{"compound": "MoGeO4", "space_group": "I41md", "system": "neutral Ge-on-Mo antisite, 24-atom cell", "method": "DFT-HSE06", "average DOS within approximately ±0.4 eV of the Fermi level [states/eV per atom]": 0.006, "net magnetic moment of the simulation cell (spin only) [μB]": 6, "highest spin moment of any atom [μB]": 1.308}
{"compound": "Zr4VCN4", "space_group": "P1", "system": "neutral Zr vacancy (site 1 of 4), 30-atom cell", "method": "v2-sregTM", "average DOS within approximately ±0.4 eV of the Fermi level [states/eV per atom]": 0.340}
{"compound": "GeCr2VSe6", "space_group": "No. 146", "method": "DFT-HSE06", "average DOS within approximately ±0.4 eV of the Fermi level [states/eV per atom]": 0.162, "spin polarization ratio near the Fermi energy [%]": 49.62, "highest spin moment of any atom [μB]": 3.136}
{"compound": "Hf2Zr2C3O", "space_group": "No. 166", "method": "r2SCAN+SOC", "average DOS within approximately ±0.4 eV of the Fermi level [states/eV per atom]": 0.280}
{"compound": "Y2Sc2O", "space_group": "No. 123", "method": "r2SCAN+SOC", "average DOS within approximately ±0.4 eV of the Fermi level [states/eV per atom]": 1.054}
{"compound": "Au5Ag2Cu", "space_group": "No. 12", "method": "DFT-PBEsol", "average DOS within approximately ±0.4 eV of the Fermi level [states/eV per atom]": 0.294}
{"compound": "YNiB4", "space_group": "No. 139", "system": "neutral yttrium monovacancy (site 2 of 2), 24-atom cell", "method": "DFT-HSE06", "average DOS within approximately ±0.4 eV of the Fermi level [states/eV per atom]": 0.174}
{"compound": "Sc3P2Bi", "space_group": "No. 194", "method": "optB86b-vdW", "average DOS within approximately ±0.4 eV of the Fermi level [states/eV per atom]": 0.396}
{"compound": "Ti2PtPdGa2", "space_group": "No. 187", "system": "mercury at the gallium position (next to 3 Pd, 2 Pt and 6 Ti), 12.5% Hg", "method": "HISS", "average DOS within approximately ±0.4 eV of the Fermi level [states/eV per atom]": 0.437}
{"compound": "BaMgAu2Zn2", "space_group": "C2/m", "system": "neutral O interstitial, 24-atom cell", "method": "DFT-r2SCAN", "average DOS within approximately ±0.4 eV of the Fermi level [states/eV per atom]": 0.355}
{"compound": "Ba2AuSb", "space_group": "P4/mmm", "system": "La substituting for Ba, 1 in 16", "method": "DFT-r2SCAN", "average DOS within approximately ±0.4 eV of the Fermi level [states/eV per atom]": 0.323}
{"compound": "SrRuCoAs2", "space_group": "No. 119", "method": "HSEsol", "average DOS within approximately ±0.4 eV of the Fermi level [states/eV per atom]": 0.286}
{"compound": "B20 PtAl", "space_group": "P213", "system": "Si substituting for Al, 1 in 16", "method": "DFT-r2SCAN", "average DOS within approximately ±0.4 eV of the Fermi level [states/eV per atom]": 0.106}
{"compound": "TaNb2CN2", "space_group": "No. 156", "system": "neutral niobium on the tantalum site (site 2 of 2), 48-atom cell", "method": "r2SCAN+SOC", "average DOS within approximately ±0.4 eV of the Fermi level [states/eV per atom]": 0.302}
{"compound": "Cu3Sn", "space_group": "No. 194", "method": "HISS", "average DOS within approximately ±0.4 eV of the Fermi level [states/eV per atom]": 0.199}
{"compound": "Ca2Pt7GaP3", "space_group": "No. 119", "system": "neutral gallium on the platinum site (site 1 of 4), 26-atom cell", "method": "DFT-PBEsol", "average DOS within approximately ±0.4 eV of the Fermi level [states/eV per atom]": 0.374}